Computed values

rev-vdW-DF2 predicts that the reaction BH2OH* → BH2* + OH* on Mo(321) (remark: this method missed its lab check) has a reaction barrier measured from the adsorbed reactant of 0.30 eV and a transition-state energy referenced to the vapor-phase reactant of -1.79 eV.
RPBE//rev-vdW-DF2 predicts that the formation of 2 O* from surface-bound O2 on the (10-15) facet of Ru with C2H5 already adsorbed at an areal density of 5.9 nm⁻² (1.35 nm² cell) (remark: it may split as it lands; the layer has a lower arrangement that the search missed; the layer rearranges into a higher form than its reference, and a lower one may exist; the search may have missed a lower arrangement of the layer) has a reaction barrier measured from the adsorbed reactant of 0.25 eV.